DFT results

PBEsol + Landauer transport gives Mn at the Σ11 (113)[1-10] symmetric tilt grain boundary in fcc Cu (substituting for Cu, 4.72 solute atoms per nm²) (remark: the same calculation in r2SCAN missed its lab check on pure metals' clean boundaries; what a magnetic solute adds depends strongly on the functional; may not be converged) a solute contribution to the specific grain boundary resistance of 0.201 fΩ m², a RA product of 0.266 fΩ m², a 1 − T̄ (T̄ = mean electron transmission probability) of 23.2 % and a conductance per area from the Landauer formula of 0.8730 ×10¹⁵ S/m².